DFT results

Task: estimate the DFT-r2SCAN result for YRhC$_{2}$ (yttrium rhodium carbide) (space group Amm2) (+2% strain along the [010] axis, no transverse cell relaxation) (remark: doubtful).
Answer: mean carrier speed at the Fermi energy 3.685 10⁵ m/s

Task: estimate the rVV10 result for SnGeSeTe (space group P21/m) (+2% uniaxial strain along [010], other dimensions held).
Answer: calculated energy gap 0.50 eV